DFT results

Compound	Symmetry	System	Method	Remark	CBM depth below vacuum [eV]
Sr2ZrSnO6	P2_1/c, #14	(010) surface plane, 8.7 Å thick film	HSE06	-	2.70
ordered Cd0.2Hg0.6Zn0.2Se	Imm2, #44	(010) surface plane, 8.5 Å thick film	LDA	-	4.72
ordered Hf0.5Zr0.5SSe	-	substitutional Te on the S site (next to 2 Hf and 1 Zr) in a sheet, substituted fraction x = 1/12	PBEsol	doubtful	5.13
ordered GeS0.25Se0.75	-	2D sheet	HSE06	-	3.16
VNICl3	-	sheet	PBEsol+U	-	4.97
LuTlS2	R-3m, #166	(11-20) surface plane, 7.7 Å thick film	HSEsol	-	2.99
SiP	R3m	sheet, 1 layer	r2SCAN	-	4.47
Al2Se5	C2/m	sheet, 2 layers	r2SCAN+D3(BJ)	-	3.89
LiVSi2O6 pyroxene	-	(001) surface plane, 9.9 Å thick film	HSE06	-	4.21
AgCoCl3	Cmc2_1, #36	2D sheet, 2-layer stack	rVV10	not the ground state	5.76
monoclinic GeO2	P2_1/c, #14	(001) surface plane, 9.6 Å thick film	PBEsol	-	5.59
In2AlN3	I-4m2, #119	(100) surface plane, 6.7 Å thick film	r2SCAN	-	4.44
RbSbF3Br	P-1, #2	(010) surface plane, 13.6 Å thick film	HSE06	-	1.67
ordered InTe0.5S0.5	Pmn2_1, #31	(110) surface plane, 6.3 Å thick film	PBEsol	-	3.81
TiSnPtS6	R3, #146	2D sheet, 2-layer stack	r2SCAN+D3(BJ)	doubtful: the cells may differ in a second way, such as a distortion that only some of them made, so their differences needn't come from the stated change	5.68
Pb4CdS3Se2	I4mm	(100) surface, 4.2 Å film	TPSS	-	3.18